Simulation summary

HSE predicts that Ba₂TlRbCl₆ (R3, #146) has an electron effective mass of 1.12 m_0.
MS1 gives Ba₃GeO₅ (P4̄3m, #215) an electron effective mass of 0.43 m_0.
LDA predicts that TlRbSe (R3m, #160) has an electron effective mass of 0.46 m_0.
GGA-PBEsol predicts that Al₄Ga₂P₃As₃ (P3m1, #156) has an electron effective mass of 0.29 m_0.
PBEsol+D3(BJ) gives In₃AlBa₂O₈ (P3, #143) an electron effective mass of 0.30 m_0.
HSE predicts that WMo₂Si₆ (C222, #21) has an electron effective mass of 0.38 m_0.
GGA-PBEsol gives TiSi2C3 (I-4m2) (remark: doubtful) an electron effective mass of 0.30 m_0.
r²SCAN predicts that Cd₂SrO₃ (Immm, #71) has an electron effective mass of 0.23 m_0.
GGA-PBEsol predicts that AlPdTiLi (F4̄3m, #216) has an electron effective mass of 2.18 m_0.
LDA gives In₅P₄As (Imm2, #44) an electron effective mass of 0.03 m_0.
TM gives AlGaNP (Cc, #9) (remark: doubtful) an electron effective mass of 0.34 m_0.
AM05 gives K3InNb2O8 (P-3m1) an electron effective mass of 1.35 m_0.
MVS gives GaSc₂YN₄ (Pm, #6) an electron effective mass of 0.74 m_0.
BEEF-vdW gives In2Ga2SSe3 (R3m) an electron effective mass of 0.16 m_0.
MVS predicts that BeCuInSe3 (Cm) has an electron effective mass of 0.19 m_0.
r²SCAN gives GaAl2As3 (C2221) (remark: doubtful) an electron effective mass of 0.35 m_0.
r²SCAN predicts that Sr₆SSe₃Te₂ (C2/m, #12) (remark: doubtful) has an electron effective mass of 0.38 m_0.
GGA-PBEsol gives In2BiSbS6 (Pmn21) an electron effective mass of 0.37 m_0.
r²SCAN predicts that Cs3RbTeHI (I4mm) has an electron effective mass of 0.39 m_0.
r²SCAN predicts that Rb₂TeCl₆ (I4/m, #87) has an electron effective mass of 0.61 m_0.
OFR2 predicts that ZrHf₂SSe₅ (P3m1, #156) has an electron effective mass of 0.52 m_0.
optB88-vdW predicts that HgZn3Te4 (Pmm2) has an electron effective mass of 0.04 m_0.
HSE06+D3(BJ) predicts that In4Se3S (R3m) has an electron effective mass of 0.13 m_0.
LDA predicts that In₂S₂Te (I4₁md, #109) has an electron effective mass of 0.20 m_0.